1. monoclinic HfO$_{2}$ in No. 14, defect pair of Hf-site Ti and a F interstitial defect, in its lowest form at each charge: DD-r2SCAN (remark: not checked against measurements) relaxation volume (charge -1, Fermi level at the valence band top) -1.7 Å³, relaxation volume (charge -1, Fermi level at the conduction band bottom) -2.9 Å³, slope of the formation energy with tensile biaxial strain in the (001) plane (charge -1, Fermi level at the valence band top) 108 meV/%, slope of the formation energy with tensile strain under uniaxial stress along [100] (charge -1, Fermi level at the valence band top) 31 meV/%
2. H-transfer step from adsorbed CH$_{3}$C(C)CHC(C)CH to the Ru(0001) surface, CH$_{3}$C(C)CHC(C)CH* → CH$_{3}$C(C)CHC(C)C* + H*: harmonic transition-state theory on rev-vdW-DF2 (remark: this method missed its lab check on barriers) log10 of the forward rate constant in s⁻¹ (200 °C) 8.3, log10 of the forward rate constant in s⁻¹ (300 °C) 9.1, log10 of the forward rate constant in s⁻¹ (400 °C) 9.7, log10 of the backward rate constant in s⁻¹ (300 °C, per site at unit coverages) 8.2
3. Cu(111)/PdAl(001) (fcc/B20) heterointerface, listed from the bottom up, matched at 17:4 surface cells, strained by up to 1.7%, each crystal's close-packed rows turned from the last one's by 5°: PBEsol + Landauer transport (remark: the same calculation in r2SCAN missed its lab check on sharp joins of pure metals; an idealized interface) specific resistance 2.56 fΩ m², mean electron reflection probability (incident from the lower Cu) 79.0 %, mean electron reflection probability (incident from the upper PdAl) 40.6 %, Landauer conductance per area 0.2340 ×10¹⁵ S/m²
4. gas-phase reaction MoCl3(OH)2 → MoCl3(OH) + OH: PBE0-D3(BJ) (remark: not checked against measurements) bond dissociation enthalpy at 298 K 270.1 kJ/mol, reaction entropy at 298 K and 1 bar 167 J/(mol K)
5. monoclinic (P21/c) ZrO2 with Ce on 12.5% of the cation sites, with the dopants filling adjacent cation planes in turn, normal to the polar phase's c axis, stress-free, Zr28Ce4O64 cell: HSE06 on r2SCAN+rVV10 geometries (remark: not checked against measurements) calculated band gap (counting any defect levels) 3.93 eV
6. gas-phase dissociation MoCl3(OtBu)⁻ → MoCl3 + OtBu⁻: ωB97M-V//ωB97X-D3(BJ) (remark: not checked against measurements) dissociation energy at 0 K 4.01 eV
7. Pt(MeCp)Me3 adsorbed on fluorinated α-Al2O3(0001), with 15.3 bridging F per nm², coverage 0.73 per nm², intact: r2SCAN+rVV10 (remark: not checked against measurements) adsorption energy (negative if bound) -0.47 eV
8. Pca2_1 Hf$_{0.5}$Zr$_{0.5}$O$_{2}$ (101) slab in vacuum (8 cation layers), polar axis c, Hf and Zr in alternate planes, 1×2 cell, with 1 × (F⁻ added on the positive face and O replaced by F on the negative face) per 74 Å² cell: one-shot HSE06 on r2SCAN+rVV10 orbitals and geometries (remark: not checked against measurements) energy of the crystal that it was cut from relative to the bulk monoclinic (P21/c) phase 66.1 meV per cation, change in ionisation energy from the bare film (from the bulk band edge, mean of both faces) 0.72 eV